Computed values

Crystal  Symmetry  Case  Method  Remark  Integrated p spin density inside the atomic PAW sphere [electrons]
HfO2  Pca21  Sc on Hf's site next to Ti on Hf's site, charge 0, spin 1/2, about C1 symmetry, nucleus: O with 1 Ti at 2.03 Å and 2 Hf at 2.08 to 2.16 Å, 2.56 Å from the atom with the most spin  HSE  a lower, rearranged state exists; the electron may be partly the host's own  0.057